1. Hg2MoO4·H2O (P1): r2SCAN+rVV10 formation energy per atom -1.26 eV/atom
2. BeO (No. 58): r²SCAN formation energy per atom -2.97 eV/atom [experimental value: BeO (P63mc): formation enthalpy -611 kJ/mol, or -3.17 eV/atom (298 K)]
3. Mg₂CoH₆ (No. 225): r²SCAN formation energy per atom -0.24 eV/atom
4. Li₂In₃ (No. 127): r²SCAN formation energy per atom -0.19 eV/atom
5. NaW₂O₂Br₆ (No. 71): optB86b-vdW formation energy per atom -1.19 eV/atom
6. As2Se3 (R-3m): vdW-DF3-opt2 formation energy per atom -0.12 eV/atom [experimental value: As2Se3 (monoclinic, P21/c): formation enthalpy -102.5 kJ/mol (298.15 K)]
7. Tl₂BiF₅ (No. 38): r2SCAN+rVV10 formation energy per atom -2.26 eV/atom
8. ThAlSi (No. 187): PBEsol formation energy per atom -0.56 eV/atom
9. FeOCl-type TiNI: r²SCAN formation energy per atom -1.35 eV/atom
10. Li₂CaGeO₄ (No. 121): r2SCAN+rVV10 formation energy per atom -2.50 eV/atom
11. NbRuH6 (Fm-3m): PBE formation energy per atom 0.49 eV/atom
12. KAlSi2O6 (C2): r²SCAN formation energy per atom -2.99 eV/atom [experimental value: KAlSi2O6 (leucite, I41/a): formation enthalpy -2942 kJ/mol, or -3.0494 eV/atom (298 K)]
13. PdSe₂ (No. 58): r²SCAN formation energy per atom -0.27 eV/atom
14. Th3Pt5H (P-62m): PBEsol formation energy per atom -0.97 eV/atom
15. TeI (No. 8): optB86b-vdW formation energy per atom -0.07 eV/atom [experimental value: TeI (α, P-1): formation enthalpy -7.91 kJ/mol (298.15 K, e.m.f.)]
16. BiPtI (No. 63): r2SCAN+rVV10 formation energy per atom -0.14 eV/atom
17. MgAl₂S₄ (No. 12): r2SCAN+rVV10 formation energy per atom -1.38 eV/atom
18. CsKPd₂Se₄ (No. 20): r2SCAN+rVV10 formation energy per atom -0.80 eV/atom
19. CsSrAsO₄ (No. 63): r²SCAN formation energy per atom -2.20 eV/atom
20. CaCdN (No. 129): r²SCAN formation energy per atom -0.53 eV/atom
21. O3-NaRhO₂ (No. 166): r²SCAN formation energy per atom -1.35 eV/atom
22. LaRhIr₂Ga₂ (No. 65): r²SCAN formation energy per atom -0.80 eV/atom
23. K₅Ba₅Cu₁₂Te₂₀ (No. 99): r²SCAN formation energy per atom -0.77 eV/atom
24. GeS (No. 36): r2SCAN+rVV10 formation energy per atom -0.20 eV/atom [experimental value: GeS (Pnma): formation enthalpy -69 kJ/mol (298 K)]
25. Sc₅Pt₂Sb (No. 140): r²SCAN formation energy per atom -1.04 eV/atom
26. ZnSnS₃ (No. 160): r2SCAN+rVV10 formation energy per atom -0.60 eV/atom
27. Cs₂CuAuS₃ (No. 51): r²SCAN formation energy per atom -0.76 eV/atom
28. NaBi₃O₄I₂ (No. 8): HSE06 formation energy per atom -1.16 eV/atom
29. PbSi₅O₁₂ (No. 12): r²SCAN formation energy per atom -2.40 eV/atom
30. La₂H₅ (No. 123): r²SCAN formation energy per atom -0.71 eV/atom
31. IrAl3 (P63/mmc): r²SCAN formation energy per atom -0.74 eV/atom
32. Li₃NiNCl (No. 44): r²SCAN formation energy per atom -0.92 eV/atom